First-principles data

compound  symmetry  theory  result
Au6Cu5Sc  Cmmm, orthorhombic  r2SCAN  principal component of the electric field gradient at the scandium site 1.12 ×10²¹ V/m²; electric field gradient asymmetry η at the scandium nucleus 0.15; Sc quadrupolar coupling constant C_Q (absolute value) 5.93 MHz; frequency of the uppermost Sc NQR line 1.27 MHz
Sr2ZrTiO6  P4mm  r2SCAN  principal component of the electric field gradient at the zirconium site 9.60 ×10²¹ V/m²; electric field gradient asymmetry η at the zirconium nucleus 0.00; Zr quadrupolar coupling constant C_Q (absolute value) 40.8 MHz; frequency of the uppermost Zr NQR line 12.3 MHz; principal component of the electric field gradient at the titanium site -4.97 ×10²¹ V/m²; electric field gradient asymmetry η at the titanium nucleus 0.00
ZnNi6Nb  P4/mmm, tetragonal  r2SCAN  principal component of the electric field gradient at the niobium site 1.31 ×10²¹ V/m²; electric field gradient asymmetry η at the niobium nucleus 0.00; Nb quadrupolar coupling constant C_Q (absolute value) 10.2 MHz; frequency of the uppermost Nb NQR line 1.69 MHz; principal component of the electric field gradient at the zinc site 0.44 ×10²¹ V/m²; electric field gradient asymmetry η at the zinc nucleus 0.00
Hf3PaLi4S8  R-3m, rhombohedral  r2SCAN  principal component of the electric field gradient at the hafnium site 5.08 ×10²¹ V/m²; electric field gradient asymmetry η at the hafnium nucleus 0.72; Hf quadrupolar coupling constant C_Q (absolute value) 414 MHz; frequency of the uppermost Hf NQR line 83.8 MHz